Simulation summary

Sc2HfSb3 (I4/mmm), Mössbauer signal from 121Sb nuclei
functional: r2SCAN+rVV10
mean IS (vs. InSb): 1.58 mm/s

Sr2Cu4AuSb3 (P-4m2), 121Sb Mössbauer spectrum
functional: r2SCAN
mean IS (vs. InSb): 1.24 mm/s

Sr2Rh4AgSb3 (P-4m2), Mössbauer signal from 121Sb nuclei
functional: r2SCAN
mean IS (vs. InSb): 1.69 mm/s

Zr2AlSb3 (P-4m2), 121Sb Mössbauer spectrum
functional: r2SCAN
mean IS (vs. InSb): 0.79 mm/s

Ba2PdPt4Sb3 (P-4m2), Mössbauer signal from 121Sb nuclei
functional: r2SCAN
mean IS (vs. InSb): 1.14 mm/s

BaSb2Se4 (Cc), Mössbauer signal from 121Sb nuclei
functional: r2SCAN+rVV10
mean IS (vs. InSb): -5.81 mm/s

La2Pd3AgSb4 (P-4m2), Mössbauer signal from 121Sb nuclei
functional: r2SCAN
mean IS (vs. InSb): 0.63 mm/s

Sr2CaPt4Sb3 (P-4m2), 121Sb Mössbauer spectrum
functional: r2SCAN
mean IS (vs. InSb): 1.69 mm/s

Sc6Sb3As2Te (C2/m), Mössbauer signal from 121Sb nuclei
functional: r2SCAN
mean IS (vs. InSb): 1.33 mm/s